DFT results

## HfO2 (space group Pca21), La on Hf's site next to La on Hf's site, charge -1, spin 1/2, about C1 symmetry, nucleus: Hf with 7 O at 2.03 to 2.23 Å, 2.23 Å from the atom with the most spin
HSE06 results
remark: this charge is never the stable one; the defect's images may have set the spin's place; the electron may be partly the host's own; the isotropic part lacks core polarization
Hf-177 isotropic HFCC: -8.56 MHz
axial part (A∥ − A_iso)/2 of the ¹⁷⁷Hf hyperfine tensor: 0.28 MHz